| Compound | Symmetry | Functional | Remark | Result |
|---|---|---|---|---|
| Li4MoO5 | P-1 | DFT-HSE06 | with a line 89% as strong at 254 cm⁻¹ | frequency of the most intense IR-active phonon with the HSE06 hybrid functional 615 cm⁻¹ |
| CeV4O12 | Pbcn | DFT-HSE06 | - | frequency of the most intense IR-active phonon with the HSE06 hybrid functional 787 cm⁻¹; HSE06 integrated intensity of the strongest infrared band 8081 km/mol per formula unit; total IR intensity per unit volume (HSE06) 101.79 km/mol per Å³; HSE06 IR intensity ratio I_max/ΣI 27 %; maximum phonon frequency ω_max at Γ (HSE06, no NAC) 1077 cm⁻¹ |
| CuNiO2 | I4_1/amd | DFT-HSE06 | - | frequency of the most intense IR-active phonon with the HSE06 hybrid functional 410 cm⁻¹; HSE06 integrated intensity of the strongest infrared band 1483 km/mol per formula unit; total IR intensity per unit volume (HSE06) 63.33 km/mol per Å³; HSE06 IR intensity ratio I_max/ΣI 62 %; maximum phonon frequency ω_max at Γ (HSE06, no NAC) 536 cm⁻¹ |
| SnSbP | Pbam | HSE06+D3 | relaxed again to a volume 9% smaller than its try's | frequency of the most intense IR-active phonon with the HSE06 hybrid functional 308 cm⁻¹; HSE06 integrated intensity of the strongest infrared band 332 km/mol per formula unit; total IR intensity per unit volume (HSE06) 9.51 km/mol per Å³; HSE06 IR intensity ratio I_max/ΣI 46 %; maximum phonon frequency ω_max at Γ (HSE06, no NAC) 333 cm⁻¹ |